Computed values

LaRuCoSi2 [I-4m2] by PET-OMat-S (machine-learned potential) → E_f -0.80 eV per atom